Calculated properties

HgCdPdRb₂Cl₈ (space group No. 8) by hybrid DFT (HSE06) (remark: doubtful: it includes the strain energy of another functional's geometry) → energy of mixing ΔE_mix (reference states: Rb₂PdHg₂Cl₈ and Rb₂PdCd₂Cl₈, both in space group C2/m) 5.190 meV atom⁻¹